We ran r²SCAN on HSE06 geometries on Cu at the Si position in beta-carborundum (3C polytype, charge 0, spin 3/2, about Td symmetry, nucleus: Si with 4 C at 1.86 to 1.89 Å, 3.09 Å from the atom with the most spin, mean of 12 alike) (remark: the isotropic part lacks core polarization) and found that its isotropic hyperfine constant a(²⁹Si) is 4.28 MHz and its silicon-29 dipolar hyperfine coupling constant (A∥ − A_iso)/2 is -0.47 MHz.